Calculated properties

one-shot HSE06 on r2SCAN+rVV10 orbitals and geometries predicts that a free-standing (101) film of 5 cation layers cut from tetragonal (P42/nmc) Hf0.5Zr0.5O2 (indexed on a 3.6 × 3.6 × 5.2 Å cell, Hf and Zr in alternate planes, at -1.5% biaxial strain, bare) (remark: not checked against measurements; the k-mesh can miss a band edge) has an E_vac − E_CBM(bulk) at the positive polar face of 2.37 eV and an electron affinity of the P− face measured from the bulk EC of 2.43 eV.
HSE06 on r2SCAN+rVV10 geometries gives a vacuum-separated HfO2 (100) slab containing 6 cation layers and constructed from the monoclinic structure (space group P21/c) (with 1 adsorbed H2O per face in a 27 Å² surface unit cell) (remark: not checked against measurements; sensitive to the arrangement of H; the k-mesh can miss a band edge) an EA (bulk band edge, mean of both faces) of 2.04 eV.
one-shot HSE06 on r2SCAN+rVV10 orbitals and geometries gives a vacuum-separated ZrO2 (110) slab containing 8 cation layers and constructed from the monoclinic structure (space group P21/c) (Cl substituted for O at 2 Cl per O, 1 O replaced per 39 Å² on each face) (remark: not checked against measurements; the k-mesh can miss a band edge) an EA (bulk band edge, mean of both faces) of 4.22 eV.